Si₃GeO₈ (P2, No. 3) was studied in SevenNet-0+D3(BJ) (machine-learned potential), where its energy of mixing from GeO2 and SiO2 in the Pbcn structure equals 12.27 meV/atom.